Simulation summary

compound & case & theory & remark & rate coefficient for ionization by electron impact (Maxwell–Boltzmann distribution, k_BT_e = 2 eV) [m³/s] & rate coefficient for ionization by electron impact (Maxwell–Boltzmann distribution, k_BT_e = 3 eV) [m³/s] & rate coefficient for ionization by electron impact (Maxwell–Boltzmann distribution, k_BT_e = 5 eV) [m³/s] & rate coefficient for ionization by electron impact (Maxwell–Boltzmann distribution, k_BT_e = 10 eV) [m³/s] \\
\hline
gaseous InH2(hmds) & name: (bis(trimethylsilyl)amido)dihydridoindium & binary-encounter-Bethe (BEB) theory on G0W0 levels//ωB97X-D3(BJ) & not checked against measurements & 8.6e-16 & 7.1e-15 & 4.7e-14 & 2.4e-13 \\